Computed values

| Crystal | System | Theory | Minimum adsorbate–surface H–Ir distance [Å] |
|---|---|---|---|
| adsorbed H atom on CO-precovered Ir(111), CO precoverage 5.8 × 10¹⁴ cm⁻² | simulation cell of 1.03 nm² in the surface plane | rev-vdW-DF2 | 1.60 |